Calculated properties

- a-InGaO (In:Ga = 1:2), In atom (neighbours O at 2.06, 2.07 and 2.10 Å; H at 1.72 Å; nearest metal Ga at 2.89 Å; 1.72 Å from the defect) at interstitial H (charge -1; as H on metal; nearest metals In at 1.7 Å, In at 2.3 Å, Ga at 3.0 Å, In at 3.1 Å and Ga at 3.1 Å): DFT-r2SCAN (remark: such values missed their lab check, which had only other elements; a learned potential made the glass; usually not the lowest form at this charge) ¹¹⁵In quadrupolar coupling constant C_Q 397 MHz, asymmetry parameter of the nuclear quadrupole interaction 0.64
- zircon-type hafnium silicate, N-Si pair (N<sub>O</sub>–Si<sub>Hf</sub>), charge -2, spin 1/2, about C1 symmetry, nucleus: O with 2 Si at 1.65 to 1.79 Å and 1 Hf at 2.22 Å, 1.79 Å from the atom with the most spin: PBEsol on HSE06 geometries Fermi contact hyperfine coupling a<sub>iso</sub> of ¹⁷O -17.5 MHz, ¹⁷O anisotropic HFCC A<sub>aniso</sub> (A∥ = A<sub>iso</sub> + 2A_aniso) -6.09 MHz, ¹⁷O nuclear quadrupole coupling e²Qq/h 3.71 MHz, N↑ − N↓ in the atom's Voronoi cell 0.036 electrons
- hydroxylated α-Al2O3(1-102), with 4.1 terminal OH and 4.1 bridging OH per nm², after adsorbing 3.3 HCl per nm², removal of one surface atom as H2O(g), 1.22 nm² cell: HSE06//r2SCAN+rVV10 (remark: not checked against measurements; an upper bound; the starting surface has a lower form) removal energy at the easiest site found, with any ligands taken from the surface 1.35 eV
- tetragonal CuAl<sub>2</sub> (copper dialuminide) (I4/mcm, tetragonal), vacancy-mediated migration of Re, on Al's site, paired with a vacancy of Al: DFT-r2SCAN (remark: not checked against measurements; activation energies built on it missed their lab check) E<sub>m</sub> in the (110) plane 1.29 eV, E<sub>m</sub> (3D), upper bound 1.46 eV, maximum saddle-point energy of the dopant-moving jumps, with the lowest dopant–vacancy pair as zero 1.29 eV